First-principles data

Ba5Nb3O13 in P63/m / r²SCAN / mass per unit volume: 4.81 g/cm3 / decomposition energy (negative if stable): 70 meV/atom / cohesive energy of the solid: 6.20 eV atom⁻¹
Ra9Hg2Se9 in I4/mmm / r²SCAN+rVV10 / mass per unit volume: 6.89 g/cm3 / decomposition energy (negative if stable): 36 meV/atom / cohesive energy of the solid: 4.03 eV atom⁻¹
NaCa2ScSb2N6 in C2/m / r²SCAN+rVV10 / mass per unit volume: 5.25 g/cm3 / decomposition energy (negative if stable): 80 meV/atom / cohesive energy of the solid: 4.43 eV atom⁻¹
Mo2IrPt in Pmma / r²SCAN / mass per unit volume: 16.11 g/cm3 / decomposition energy (negative if stable): -14 meV/atom / cohesive energy of the solid: 6.35 eV atom⁻¹ / N(E_F): 0.53 per eV per atom
MnRu2Te in Fm-3m / r²SCAN / mass per unit volume: 10.51 g/cm3 / decomposition energy (negative if stable): 289 meV/atom / cohesive energy of the solid: 4.53 eV atom⁻¹ / N(E_F): 0.49 per eV per atom
PbFCl-type YOCl / r²SCAN+rVV10 / mass per unit volume: 4.66 g/cm3 / decomposition energy (negative if stable): -108 meV/atom / cohesive energy of the solid: 6.34 eV atom⁻¹
Cu3TiO4 in C2/m / r²SCAN / mass per unit volume: 5.30 g/cm3 / decomposition energy (negative if stable): 34 meV/atom / cohesive energy of the solid: 5.06 eV atom⁻¹
Ca8Gd15AuO32 in Cm / r²SCAN / mass per unit volume: 6.09 g/cm3 / decomposition energy (negative if stable): 133 meV/atom / cohesive energy of the solid: 6.36 eV atom⁻¹
Zr2Co3Ga in P63/mmc / GGA-PBEsol / mass per unit volume: 8.58 g/cm3 / decomposition energy (negative if stable): 8 meV/atom / N(E_F): 0.90 per eV per atom
HfGe2MoTe3O2F16 in C2 / r²SCAN+rVV10 / mass per unit volume: 4.95 g/cm3 / decomposition energy (negative if stable): 35 meV/atom / cohesive energy of the solid: 4.47 eV atom⁻¹
MnFe2Ge3 in Cmmm / r²SCAN / mass per unit volume: 7.23 g/cm3 / decomposition energy (negative if stable): 54 meV/atom / cohesive energy of the solid: 4.07 eV atom⁻¹ / N(E_F): 0.43 per eV per atom
TiW2C3 in P63/mmc / GGA-PBEsol / mass per unit volume: 12.44 g/cm3 / decomposition energy (negative if stable): -10 meV/atom / N(E_F): 0.15 per eV per atom